compound; symmetry; method; elastic shear modulus [GPa]; modulus of elasticity [GPa]; transverse contraction ratio; mass density [g/cc]; modulus of hydrostatic compression [GPa]; universal anisotropy
La4Mg3Sn; R-3m; r2SCAN meta-GGA; 20.0; 51.1; 0.28; 4.96; 38.3; 2.6